DFT results

Within LAK on r²SCAN geometries, an In atom (bonded to 5 O; 3.29 Å from the defect) at interstitial H (charge -1; as H on metal; nearest metals Ga at 1.7 Å, Ga at 1.8 Å, Ga at 2.7 Å, Ga at 3.2 Å and Ga at 3.2 Å) in amorphous In-Ga-O with In:Ga = 1:5 (remark: such values missed their lab check, which had only other elements; a learned potential made the glass; usually not the lowest form at this charge) is found to have a quadrupole coupling C_Q of ¹¹⁵In of -171 MHz.
Vanadium (V, which isn't a vacancy) on Ge's site in rutile GeO2 (space group P42/mnm) (charge 0, spin 1/2, about D2h symmetry, nucleus: O with 2 Ge at 1.88 Å and 1 V at 1.92 Å, 1.92 Å from the atom with the most spin, mean of 2 alike) was studied in PBEsol on HSE06 geometries, where its isotropic ¹⁷O hyperfine coupling a equals 3.38 MHz, its axial ¹⁷O hyperfine coupling b (A∥ = a + 2b) equals 1.12 MHz, its quadrupole coupling eQVzz/h of ¹⁷O equals 5.73 MHz and its net spin on the atom (in its Voronoi cell) equals -0.012 electrons.
Within r2SCAN, diffusion of interstitial sodium in GaSb (gallium antimonide) (path: the lowest for long-range travel, charge +1) (remark: not checked against measurements) is found to have a lowest principal value of the saddle's elastic dipole less the ground state's orientation average (positive if it expands the crystal) of -2.1 eV, a middle principal value of the saddle's elastic dipole less the ground state's orientation average (positive if it expands the crystal) of 4.2 eV and a highest principal value of the saddle's elastic dipole less the ground state's orientation average (positive if it expands the crystal) of 4.2 eV.
Within r²SCAN+rVV10, the band of the wag of NH2 bonded to Al (mixed with the torsion of NH2 bonded to Al; the 3rd highest in wavenumber of 4 such; 3 modes per cell) on AlN(0001) with a full mixed monolayer on the first-layer Al atoms (75% NH2, 25% NH3) (1.0 nm² cell) (remark: not checked against measurements; the slab has an unscreened polarization field) is found to have an infrared intensity (per cell, field normal to the surface) of 1.6 km/mol.